gas-phase ion-pair formation e⁻ + Ti(NMe2)3(OSiH3) → Ti(NMe2)3⁺ + SiH3O⁻ + e⁻ / ωB97M-V//ωB97X-D3(BJ) (remark: not checked against measurements) / thermochemical threshold at 0 K: 7.83 eV